CH2CH2OH on Mo(110) at an initial Cp coverage of 2.3 nm⁻², surface cell area 1.75 nm²; rev-vdW-DF2; q_Bader(ads): -0.56 e; ΔΦ (after minus before adsorption): -0.02 eV; highest unscaled harmonic adsorbate frequency ω_max: 3260 cm-1
zinc-blende SiGe [F-43m], Sn on Ge's site next to interstitial H, an ordered alloy, charge 0, spin 1/2, about C3v symmetry, nucleus: Ge with 4 Si at 2.40 Å, 4.04 Å from the atom with the most spin, mean of 3 alike; r2SCAN on HSE06 geometries (remark: this charge is never the stable one; sensitive to the k-mesh); local spin population from Voronoi analysis: 0.022 electrons
SiI3N(C(CH3)(NCH3))(CH3) adsorbate on Co–Si-terminated CoSi2(110); rev-vdW-DF2 (remark: this method missed its lab check; a lower, chelated state may have been missed; some starts fell apart, so it may be short-lived); binding energy to the surface (negative if bound): -0.98 eV; formation energy referenced to gas-phase CH4, NH3, SiH4, HI and H2: 0.84 eV
HfZrO4 [Pc], Ta on Hf's site, net spin 1 μB at charge 0 and 2 μB at charge -1; HISS (remark: this method missed its lab check); charge-state transition level (0/1−) referenced to the VBM: 5.75 eV; charge-state transition level (0/1−) under the CBM: 0.74 eV
bare β-Si3N4(0001), band of the C-H stretch of CH3 bonded to Si (the higher in wavenumber of 2 such; one mode per cell) at the reacting site after the step SiMe3(NMe2) → SiMe3* + NMe2*, 1.5 nm² cell; r2SCAN+rVV10 (remark: such values missed their lab check in r2SCAN+rVV10; the product may have lower forms); wave number (harmonic): 3121 cm-1; fundamental frequency in the Morse oscillator model: 2994 cm-1; harmonic wavenumber after deuteration (H → D): 2296 cm-1
Hf(cyclo[CCHCHCHCH])CpCl adsorbed on Hf/N-terminated HfN(100); rev-vdW-DF2; q_Bader(ads): -0.94 e; work-function difference between the surface with and without the adsorbate, one adsorbate per 1.54 nm²: 0.22 eV; highest unscaled harmonic adsorbate frequency ω_max: 3157 cm-1
abstraction reaction WO2Cl2 + SiCl3 → WO2Cl + SiCl4 in the gas phase; PBE0-D3(BJ)//ωB97X-D3(BJ) (remark: the same calculation in ωB97M-V missed its lab check on activation energies; strong spin-orbit coupling is left out); enthalpy barrier at 298 K with respect to the free reactants on the doublet potential energy surface: 9.4 kJ mol⁻¹
reaction NiCp(NO)* → Ni(Cp)* + NO* on Al/Ni-terminated NiAl(110) precovered with 22.4 Ni per nm², surface cell area 0.94 nm²; rev-vdW-DF2 (remark: this method missed its lab check on clean surfaces' barriers; the surface itself rearranges; the layer rearranges into a higher form than its reference, and a lower one may exist); transition-state energy referenced to the vapour-phase reactant: -3.10 eV